compound; space group; case; theory; remark; surface energy σ [J m-2]
Ti4IrRh(110) surface; #123; d_slab = 8.6 Å; GGA-PBEsol; -; 2.37
MgSbSe2Br(110) surface; #12; d_slab = 11.3 Å; HSE; -; 0.23
HfZr3Au2(110) surface; #99; d_slab = 6.9 Å; GGA-PBEsol; -; 1.92
Zn2Al7(10-10) surface; #162; d_slab = 16.9 Å; r2SCAN+D3(BJ); -; 1.22
EuHgPb(10-10) surface; #186; d_slab = 8.6 Å; GGA-PBEsol; -; 0.87
Rb2ZrCl4Br2(010) surface; #12; d_slab = 14.5 Å; r2SCAN+SOC; -; 0.09
ScFe4Si2(001) surface; #136; d_slab = 5.6 Å; r²SCAN; doubtful: it includes the strain energy of another functional's geometry; 2.10
Ta5WMo4(110) surface; #123; d_slab = 9.0 Å; r2SCAN+D3(BJ); -; 3.39